compound & system & functional & remark & theoretical change in the band gap from the dopants' lattice strain alone [eV] \\
\hline
heavily doped GaAs (F-43m) with 1.56% substitution of Ga by Pb ([Pb] = 3.4×10²⁰ cm⁻³) & neutral dopants in a periodic supercell, undoped r2SCAN lattice parameters & r2SCAN & not checked against measurements & -0.063 \\